Crystal, System, Functional, Remark, "Et − Ev (+1/0), a-HfO2 [eV]", "Et − Ev (0/-1), a-HfO2 [eV]"
an O vacancy with added F near the interface of amorphous HfO2 on amorphous SiO2, 5.5 Å into the amorphous SiO2 from interface 1, HSE06, one site in one model; a metastable level; this method missed its lab check, 4.52, 3.63